- LaSn2O6 (I-42m): DFT-r2SCAN density 6.064 g/cm³, mean distance to the nearest neighbour 2.088 Å, lattice constant a 5.613 Å, lattice constant c 8.211 Å, mean distance from Sn to its 6 nearest neighbours 2.045 Å